DFT results

[linear response in r²SCAN] NbV₂C (Cmcm, orthorhombic): electron-phonon mass enhancement parameter λ at the r2SCAN level = 0.24
[linear response in r²SCAN] MgPd2 (Pnma): electron-phonon mass enhancement parameter λ at the r2SCAN level = 0.090
[linear response in r²SCAN] Nb₂Si (I4/mcm, tetragonal): electron-phonon mass enhancement parameter λ at the r2SCAN level = 0.40
[linear response in r²SCAN] Hf₃TiC₄ (Pm3̄m, cubic): electron-phonon mass enhancement parameter λ at the r2SCAN level = 0.22